Computed values

| Crystal | Symmetry | Method | Lowest Γ-point phonon frequency excluding acoustic modes (imaginary reported as negative) [1/cm] |
|---|---|---|---|
| Mg3La3Au2In | P-62m | PBEsol | 67.81 |
| Nb2TiC3 | C2/m | SevenNet-l3i5 (machine-learned potential) | 140.8 |
| LaFeCoB2 | I-4m2 | PBEsol | 121.0 |
| BaPtZn3 | Cmc21 | MACE-MPA-0 (machine-learned potential) | 31.56 |
| ZnInAsSe | R3m | PBEsol | 44.65 |
| Fe3Co2Ni3 | P4mm | EAM (force field) | 81.35 |
| Co4Pd | R-3m | r2SCAN | 73.96 |
| PdCo2Ge2 | P4/mbm | PET-OMat-S (machine-learned potential) | 49.61 |
| SrRu2SiP | I4mm | PET-MAD-S 1.6 (machine-learned potential) | 114.1 |
| Pb4SnSe4Te | Cm | PET-OMat-S (machine-learned potential) | 21.01 |
| In2Ga4Te5Se | Cm | rVV10 | 34.89 |
| Ta3TiC3Si | Cm | r2SCAN | 113.6 |